First-principles data

Compound, Case, Functional, Shortest bond from adsorbate C to surface Ru [Å], C-H bond length within the adsorbate [Å]
CH3 adsorbed on Ru(0001) precovered with 5.9 CH3 per nm², 1.02 nm² cell, rev-vdW-DF2, 2.16, 1.10